First-principles data

TiMnRuGe in I-4m2 by r2SCAN => shear modulus 61 GPa, Young modulus 164 GPa
Zr$_{6}$MnRu$_{3}$Zn$_{2}$O$_{2}$ in R$\bar{3}$m, #166 by r2SCAN => shear modulus 83 GPa, Young modulus 214 GPa